We ran DD-PBE0 on HSE06 geometries on the complex formed by Pt at a substitutional site and Sb at a substitutional site in diamond cubic Si (Fd-3m) (charge 0, spin 1/2, about Cs symmetry, nucleus: Pt with 3 Si at 2.30 to 2.33 Å and 1 Sb at 2.55 Å, part of the defect and with the most spin) (remark: transition-metal guests' couplings missed their lab check; much of the isotropic part may be the PAW potential's error; the orbital term is left out, and may be large) and found that its isotropic ¹⁹⁵Pt hyperfine coupling a is -223 MHz.